{"compound": "pair of neutral Co and Hg atoms in vacuum", "system": "energetically most favorable electronic state identified", "method": "scalar-relativistic r²SCAN", "highest occupied one-electron energy level at an internuclear separation of 0.8 Å [eV]": -4.91, "highest occupied one-electron energy level at an internuclear separation of 0.9 Å [eV]": -4.71, "highest occupied one-electron energy level at an internuclear separation of 1 Å [eV]": -4.65, "highest occupied one-electron energy level at an internuclear separation of 1.1 Å [eV]": -4.64, "highest occupied one-electron energy level at an internuclear separation of 1.2 Å [eV]": -4.44, "highest occupied one-electron energy level at an internuclear separation of 1.3 Å [eV]": -3.92}
{"compound": "pair of neutral Sn and Tl atoms in vacuum", "system": "energetically most favorable electronic state identified", "method": "scalar-relativistic r²SCAN", "highest occupied one-electron energy level at an internuclear separation of 2.6 Å [eV]": -4.66}
{"compound": "pair of neutral Mg and I atoms in vacuum", "system": "energetically most favorable electronic state identified", "method": "scalar-relativistic r²SCAN", "highest occupied one-electron energy level at an internuclear separation of 0.2 Å [eV]": -3.00, "highest occupied one-electron energy level at an internuclear separation of 0.25 Å [eV]": -3.97, "highest occupied one-electron energy level at an internuclear separation of 0.3 Å [eV]": -4.85, "highest occupied one-electron energy level at an internuclear separation of 0.35 Å [eV]": -1.29, "highest occupied one-electron energy level at an internuclear separation of 0.4 Å [eV]": -1.77, "highest occupied one-electron energy level at an internuclear separation of 0.45 Å [eV]": -2.08}
{"compound": "pair of neutral He and Be atoms in vacuum", "system": "energetically most favorable electronic state identified", "method": "scalar-relativistic r²SCAN", "highest occupied one-electron energy level at an internuclear separation of 0.25 Å [eV]": -6.89, "highest occupied one-electron energy level at an internuclear separation of 0.3 Å [eV]": -6.28, "highest occupied one-electron energy level at an internuclear separation of 0.35 Å [eV]": -5.83, "highest occupied one-electron energy level at an internuclear separation of 0.4 Å [eV]": -5.50, "highest occupied one-electron energy level at an internuclear separation of 0.45 Å [eV]": -5.25, "highest occupied one-electron energy level at an internuclear separation of 0.5 Å [eV]": -5.06}
{"compound": "pair of neutral F and Ba atoms in vacuum", "system": "energetically most favorable electronic state identified", "method": "scalar-relativistic r²SCAN", "highest occupied one-electron energy level at an internuclear separation of 0.5 Å [eV]": -3.05, "highest occupied one-electron energy level at an internuclear separation of 0.6 Å [eV]": -3.41, "highest occupied one-electron energy level at an internuclear separation of 0.7 Å [eV]": -3.12, "highest occupied one-electron energy level at an internuclear separation of 0.8 Å [eV]": -2.36, "highest occupied one-electron energy level at an internuclear separation of 0.9 Å [eV]": -2.35, "highest occupied one-electron energy level at an internuclear separation of 1 Å [eV]": -2.31}
{"compound": "pair of neutral Be and Pd atoms in vacuum", "system": "energetically most favorable electronic state identified", "method": "scalar-relativistic r²SCAN", "highest occupied one-electron energy level at an internuclear separation of 0.4 Å [eV]": -4.15, "highest occupied one-electron energy level at an internuclear separation of 0.45 Å [eV]": -4.10, "highest occupied one-electron energy level at an internuclear separation of 0.5 Å [eV]": -4.06, "highest occupied one-electron energy level at an internuclear separation of 0.6 Å [eV]": -3.95, "highest occupied one-electron energy level at an internuclear separation of 0.7 Å [eV]": -3.73, "highest occupied one-electron energy level at an internuclear separation of 0.8 Å [eV]": -3.43}
{"compound": "pair of neutral Ca and Pt atoms in vacuum", "system": "energetically most favorable electronic state identified", "method": "scalar-relativistic r²SCAN", "highest occupied one-electron energy level at an internuclear separation of 0.7 Å [eV]": -3.27, "highest occupied one-electron energy level at an internuclear separation of 0.8 Å [eV]": -3.79, "highest occupied one-electron energy level at an internuclear separation of 0.9 Å [eV]": -3.84, "highest occupied one-electron energy level at an internuclear separation of 1 Å [eV]": -3.73, "highest occupied one-electron energy level at an internuclear separation of 1.1 Å [eV]": -3.56, "highest occupied one-electron energy level at an internuclear separation of 1.2 Å [eV]": -3.42}
{"compound": "pair of neutral Lu and Bi atoms in vacuum", "system": "energetically most favorable electronic state identified", "method": "scalar-relativistic r²SCAN", "highest occupied one-electron energy level at an internuclear separation of 0.45 Å [eV]": -4.33, "highest occupied one-electron energy level at an internuclear separation of 0.5 Å [eV]": -3.01, "highest occupied one-electron energy level at an internuclear separation of 0.6 Å [eV]": -4.14, "highest occupied one-electron energy level at an internuclear separation of 0.7 Å [eV]": -5.08, "highest occupied one-electron energy level at an internuclear separation of 0.8 Å [eV]": -5.03, "highest occupied one-electron energy level at an internuclear separation of 0.9 Å [eV]": -4.90}
{"compound": "an isolated pair of neutral Fe and Sn atoms", "system": "lowest electronic state found", "method": "scalar-relativistic r²SCAN", "highest occupied one-electron energy level at an internuclear separation of 0.3 Å [eV]": -6.47, "highest occupied one-electron energy level at an internuclear separation of 0.35 Å [eV]": -1.73, "highest occupied one-electron energy level at an internuclear separation of 0.4 Å [eV]": -6.22, "highest occupied one-electron energy level at an internuclear separation of 0.45 Å [eV]": -5.74, "highest occupied one-electron energy level at an internuclear separation of 0.5 Å [eV]": -4.67, "highest occupied one-electron energy level at an internuclear separation of 0.6 Å [eV]": -4.67}
{"compound": "pair of neutral Al and Tl atoms in vacuum", "system": "energetically most favorable electronic state identified", "method": "scalar-relativistic r²SCAN", "highest occupied one-electron energy level at an internuclear separation of 0.25 Å [eV]": -4.58, "highest occupied one-electron energy level at an internuclear separation of 0.3 Å [eV]": -3.78, "highest occupied one-electron energy level at an internuclear separation of 0.35 Å [eV]": -6.70, "highest occupied one-electron energy level at an internuclear separation of 0.4 Å [eV]": -7.17, "highest occupied one-electron energy level at an internuclear separation of 0.45 Å [eV]": -7.82, "highest occupied one-electron energy level at an internuclear separation of 0.5 Å [eV]": -7.23}
{"compound": "pair of neutral Ni and Se atoms in vacuum", "system": "energetically most favorable electronic state identified", "method": "scalar-relativistic r²SCAN", "highest occupied one-electron energy level at an internuclear separation of 2 Å [eV]": -5.47}
{"compound": "pair of neutral Cs and Pt atoms in vacuum", "system": "energetically most favorable electronic state identified", "method": "scalar-relativistic r²SCAN", "highest occupied one-electron energy level at an internuclear separation of 0.4 Å [eV]": -3.52, "highest occupied one-electron energy level at an internuclear separation of 0.45 Å [eV]": -3.94, "highest occupied one-electron energy level at an internuclear separation of 0.5 Å [eV]": -3.48, "highest occupied one-electron energy level at an internuclear separation of 0.6 Å [eV]": -3.97, "highest occupied one-electron energy level at an internuclear separation of 0.7 Å [eV]": -3.20, "highest occupied one-electron energy level at an internuclear separation of 0.8 Å [eV]": -2.30}
{"compound": "pair of neutral Li and Mg atoms in vacuum", "system": "energetically most favorable electronic state identified", "method": "scalar-relativistic r²SCAN", "highest occupied one-electron energy level at an internuclear separation of 0.6 Å [eV]": -3.62, "highest occupied one-electron energy level at an internuclear separation of 0.7 Å [eV]": -3.73, "highest occupied one-electron energy level at an internuclear separation of 0.8 Å [eV]": -3.84, "highest occupied one-electron energy level at an internuclear separation of 0.9 Å [eV]": -3.90, "highest occupied one-electron energy level at an internuclear separation of 1 Å [eV]": -3.90, "highest occupied one-electron energy level at an internuclear separation of 1.1 Å [eV]": -3.85}
{"compound": "pair of neutral Si and Ar atoms in vacuum", "system": "energetically most favorable electronic state identified", "method": "scalar-relativistic r²SCAN", "highest occupied one-electron energy level at an internuclear separation of 1 Å [eV]": -3.11, "highest occupied one-electron energy level at an internuclear separation of 1.1 Å [eV]": -3.16, "highest occupied one-electron energy level at an internuclear separation of 1.2 Å [eV]": -3.28, "highest occupied one-electron energy level at an internuclear separation of 1.3 Å [eV]": -3.42, "highest occupied one-electron energy level at an internuclear separation of 1.4 Å [eV]": -3.57, "highest occupied one-electron energy level at an internuclear separation of 1.5 Å [eV]": -3.71}
{"compound": "pair of neutral Cr and I atoms in vacuum", "system": "energetically most favorable electronic state identified", "method": "scalar-relativistic r²SCAN", "highest occupied one-electron energy level at an internuclear separation of 1.3 Å [eV]": -4.92, "highest occupied one-electron energy level at an internuclear separation of 1.4 Å [eV]": -4.98, "highest occupied one-electron energy level at an internuclear separation of 1.5 Å [eV]": -4.78, "highest occupied one-electron energy level at an internuclear separation of 1.6 Å [eV]": -4.56, "highest occupied one-electron energy level at an internuclear separation of 1.8 Å [eV]": -4.48, "highest occupied one-electron energy level at an internuclear separation of 2 Å [eV]": -4.61}
{"compound": "pair of neutral S and I atoms in vacuum", "system": "energetically most favorable electronic state identified", "method": "scalar-relativistic r²SCAN", "highest occupied one-electron energy level at an internuclear separation of 0.25 Å [eV]": -2.95, "highest occupied one-electron energy level at an internuclear separation of 0.3 Å [eV]": -3.68, "highest occupied one-electron energy level at an internuclear separation of 0.35 Å [eV]": -2.27, "highest occupied one-electron energy level at an internuclear separation of 0.4 Å [eV]": -1.94, "highest occupied one-electron energy level at an internuclear separation of 0.45 Å [eV]": -2.14, "highest occupied one-electron energy level at an internuclear separation of 0.5 Å [eV]": -3.13}
{"compound": "pair of neutral Zr and Xe atoms in vacuum", "system": "energetically most favorable electronic state identified", "method": "scalar-relativistic r²SCAN", "highest occupied one-electron energy level at an internuclear separation of 2.4 Å [eV]": -2.90, "highest occupied one-electron energy level at an internuclear separation of 2.6 Å [eV]": -2.95, "highest occupied one-electron energy level at an internuclear separation of 2.8 Å [eV]": -3.00, "highest occupied one-electron energy level at an internuclear separation of 3 Å [eV]": -3.05, "highest occupied one-electron energy level at an internuclear separation of 3.25 Å [eV]": -3.09}
{"compound": "pair of neutral Y and Zr atoms in vacuum", "system": "energetically most favorable electronic state identified", "method": "scalar-relativistic r²SCAN", "highest occupied one-electron energy level at an internuclear separation of 2.2 Å [eV]": -3.20, "highest occupied one-electron energy level at an internuclear separation of 2.4 Å [eV]": -3.04}
{"compound": "an isolated pair of neutral O and Re atoms", "system": "lowest electronic state found", "method": "scalar-relativistic r²SCAN", "highest occupied one-electron energy level at an internuclear separation of 0.2 Å [eV]": -4.07, "highest occupied one-electron energy level at an internuclear separation of 0.25 Å [eV]": -4.10, "highest occupied one-electron energy level at an internuclear separation of 0.3 Å [eV]": -3.81, "highest occupied one-electron energy level at an internuclear separation of 0.35 Å [eV]": -3.36, "highest occupied one-electron energy level at an internuclear separation of 0.4 Å [eV]": -3.14, "highest occupied one-electron energy level at an internuclear separation of 0.45 Å [eV]": -3.02}
{"compound": "an isolated pair of neutral Ar and Re atoms", "system": "lowest electronic state found", "method": "scalar-relativistic r²SCAN", "highest occupied one-electron energy level at an internuclear separation of 2.2 Å [eV]": -4.32, "highest occupied one-electron energy level at an internuclear separation of 2.4 Å [eV]": -4.28, "highest occupied one-electron energy level at an internuclear separation of 2.6 Å [eV]": -4.34, "highest occupied one-electron energy level at an internuclear separation of 2.8 Å [eV]": -4.45, "highest occupied one-electron energy level at an internuclear separation of 3 Å [eV]": -4.56, "highest occupied one-electron energy level at an internuclear separation of 3.25 Å [eV]": -4.68}
{"compound": "an isolated pair of neutral He and Zr atoms", "system": "lowest electronic state found", "method": "scalar-relativistic r²SCAN", "highest occupied one-electron energy level at an internuclear separation of 2.2 Å [eV]": -3.21, "highest occupied one-electron energy level at an internuclear separation of 2.4 Å [eV]": -3.21}
{"compound": "an isolated pair of neutral I and W atoms", "system": "lowest electronic state found", "method": "scalar-relativistic r²SCAN", "highest occupied one-electron energy level at an internuclear separation of 1.5 Å [eV]": -3.75, "highest occupied one-electron energy level at an internuclear separation of 1.6 Å [eV]": -3.89, "highest occupied one-electron energy level at an internuclear separation of 1.8 Å [eV]": -4.05, "highest occupied one-electron energy level at an internuclear separation of 2 Å [eV]": -4.17, "highest occupied one-electron energy level at an internuclear separation of 2.2 Å [eV]": -4.42, "highest occupied one-electron energy level at an internuclear separation of 2.4 Å [eV]": -4.73}
{"compound": "pair of neutral He and B atoms in vacuum", "system": "energetically most favorable electronic state identified", "method": "scalar-relativistic r²SCAN", "highest occupied one-electron energy level at an internuclear separation of 0.25 Å [eV]": -7.00, "highest occupied one-electron energy level at an internuclear separation of 0.3 Å [eV]": -6.58, "highest occupied one-electron energy level at an internuclear separation of 0.35 Å [eV]": -6.37, "highest occupied one-electron energy level at an internuclear separation of 0.4 Å [eV]": -6.21, "highest occupied one-electron energy level at an internuclear separation of 0.45 Å [eV]": -6.09, "highest occupied one-electron energy level at an internuclear separation of 0.5 Å [eV]": -5.98}
{"compound": "an isolated pair of neutral Xe and Ba atoms", "system": "lowest electronic state found", "method": "scalar-relativistic r²SCAN", "highest occupied one-electron energy level at an internuclear separation of 1.4 Å [eV]": -2.51, "highest occupied one-electron energy level at an internuclear separation of 1.5 Å [eV]": -2.78, "highest occupied one-electron energy level at an internuclear separation of 1.6 Å [eV]": -2.95, "highest occupied one-electron energy level at an internuclear separation of 1.8 Å [eV]": -3.12, "highest occupied one-electron energy level at an internuclear separation of 2 Å [eV]": -2.89, "highest occupied one-electron energy level at an internuclear separation of 2.2 Å [eV]": -2.79}